First-principles data

Q: What does LDA give for tetragonal Cu2Ge2La in I4/mmm?
A: The N(E) within ~0.4 eV of EF is 0.269 states/eV per atom.